1. MnZn (Pm-3m): MACE-MPA-0 (machine-learned potential) shear modulus (Hill average) 34.15 GPa, Young's modulus (Hill average) 92.28 GPa, elastic constant C11 104.7 GPa, elastic constant C12 102.4 GPa, elastic constant C44 108.4 GPa, Poisson's ratio (Hill average) 0.351